Task: estimate the ωB97M(2)//PBE0-D3(BJ) result for the gas-phase reaction BCl2(O2CH) → BCl2 + O2CH (remark: not checked against measurements).
Answer: bond dissociation enthalpy at 298 K 546.1 kJ/mol